Task: estimate the r²SCAN result for BaRu4B4 (P42/n).
Answer: orbital-resolved DOS at E_F for Ba 5d (eV⁻¹ per Ba atom) 0.33, orbital-resolved DOS at E_F for Ru 4d (eV⁻¹ per Ru atom) 1.24 and orbital-resolved DOS at E_F for B 2p (eV⁻¹ per B atom) 0.21

Task: estimate the r²SCAN result for La2Rh3CuGe4 (P-4m2).
Answer: cell volume per atom 18.6 Å3/atom

Task: estimate the r²SCAN result for Hf2Rh5As (Pbam).
Answer: imaginary part of the interband dielectric function at 3 eV 19 and imaginary part of the interband dielectric function at 5 eV 15

Task: estimate the r2SCAN+U+rVV10 result for copper(II) tetrafluoroborate (Cu(BF4)2) (C2/m).
Answer: VBM offset between the two spin channels 0.42 eV and spin splitting between the conduction band edges 4.48 eV

Q: What does r2SCAN+U give for KMnP3O9 (R3)?
A: The cell volume per atom is 15.7 Å3/atom.

Q: What does r²SCAN give for Ca5RhPd2 (Pbam)?
A: The formation energy is -0.46 eV/atom.

Task: estimate the r²SCAN result for Zr2FeCo3 (R-3m).
Answer: total magnetic moment per atom 0.87 μB/atom

Task: estimate the r²SCAN result for YAu2 (Cmcm).
Answer: cell volume per atom 21.3 Å3/atom